DFT results

compound & theory & work per unit area to separate the interface into two free surfaces [J/m2] & minimum distance across the interface d_min [Å] & contact potential difference [eV] \\
\hline
cubic V3Sb (110)/B2 SmRh (110), lattice match 3 & r2SCAN+rVV10 & 3.57 & 2.33 & 0.370 \\